DFT-HSE06 predicts that the (010) surface of LiSrAs (Pnma) (9.0 Å film) has an electron affinity χ of 1.83 eV.
DFT (LDA) gives ordered GaP0.25As0.25Sb0.5 (I-4, tetragonal) a computed max. energy gap near EF of 0.306 eV and a computed energy of the lowest unoccupied state relative to the highest occupied state of 0.306 eV.
DFT-HSE06 gives a neutral platinum vacancy (V_{Pt}) in IrMg3Pt2Y3 (P31m, trigonal) (relative to the pure elements, supercell of 27 atoms) (remark: doubtful: it includes the strain energy of another functional's geometry) a formation enthalpy of 3.09 eV.
DFT-r2SCAN predicts that a neutral yttrium-on-gallium antisite defect (Y_{Ga}) in Ga3NiSn2Y3 (P31m, trigonal) (calculated in a cell of 27 atoms) has a mean density of states in a window of roughly ±0.4 eV centred on EF of 0.461 states/eV per atom.
optB86b-vdW gives copper at the chromium position (Cu_{Cr}) in C40 chromium disilicide (on 1 of 9 sublattice sites) a computed energy of the lowest unoccupied state relative to the highest occupied state of 0.000 eV.
r2SCAN+D3(BJ) gives neutral interstitial fluorine (F_{i}) in MgTe (magnesium telluride) (R-3m, rhombohedral) (calculated in a cell of 28 atoms) (remark: doubtful: the moment doesn't fit the electron count, so bands are partly filled on this k-mesh) a net μ_spin per cell of 0.750 μ_B and a largest local magnetic moment (spin contribution) of 0.081 μ_B.
DFT-HSE06 predicts that a (010) film of PdZn5 (about 12 Å thick, with Mg for the outermost Zn) has a computed band-gap energy of 0.00 eV.
DFT-PBEsol gives a neutral calcium vacancy (V_{Ca}) (site 1 of 4) in AgAuCa4N2 (Pm, monoclinic) (relative to the pure elements, supercell of 32 atoms) (remark: doubtful) a formation enthalpy of 4.14 eV.